crystal & symmetry & system & theory & d$_{max}$ from S to its first coordination shell [Å] & relative change in the (100) interplanar spacing [%] \\
\hline
W3MoS4Se4 & Cm & +1.6% biaxial strain in the (100) plane & PBE+D3(BJ) & 2.418 & -0.576 \\